Simulation summary

| Crystal | Space group | Functional | Result |
|---|---|---|---|
| VBO4 | #4 | r2SCAN | magnetic moment per atom 0.00 μB/atom |
| ZnInGeAs3 | C2221 | r2SCAN+rVV10 | magnetic moment per atom 0.00 μB/atom |
| Sn4Ag3KGe3Si3As12 | #146 | r2SCAN+rVV10 | modulus of elasticity in shear 24 GPa; E 61 GPa |
| NiZnSe2 | #25 | r2SCAN | ΔE_f -0.49 eV per atom |